Calculated properties

We ran HSE06 on V_O close to the interface in SiO2/Si(001) model 3 (5.7 Å into the amorphous SiO2 from interface 1, total charge 0, reaction: Si-Si + NH3 → Si-NH2 + H-Si) (remark: one path at one site in one model; an end point may not be fully relaxed; may include a change elsewhere in the stack; not checked against measurements) and found that its energy of the initial state relative to the neutral site alone and NH3 in the gas is -0.17 eV, its energy of the transition state relative to the neutral site alone and NH3 in the gas is 0.80 eV and its energy of the final state relative to the neutral site alone and NH3 in the gas is -1.40 eV.
When a pristine Ga-O bond near the interface of non-crystalline SiO2 on β-Ga2O3(-201) (0.0 Å into the β-Ga2O3 from interface 1, total charge 0, reaction: Ga-O + NH3 → Ga-NH2 + H-O) is calculated with HSE06 (remark: one path at one site in one model; an end point may not be fully relaxed; the path dips below its start; not checked against measurements), the energy of the initial state relative to the neutral site alone and NH3 in the gas is 0.44 eV.
We ran r²SCAN on a normal Si-O bond in the near-interface region of SiO2 on Si-strained Si0.5Ge0.5(001) (0.6 Å into the Si0.5Ge0.5 from interface 1, total charge 0, reaction: Si-O + NH3 → Si-NH2 + H-O) (remark: one path at one site in one model; the bonds that change differ from those named; not checked against measurements) and found that its energy of the initial state relative to the neutral site alone and NH3 in the gas is 0.30 eV and its energy of the final state relative to the neutral site alone and NH3 in the gas is 1.82 eV.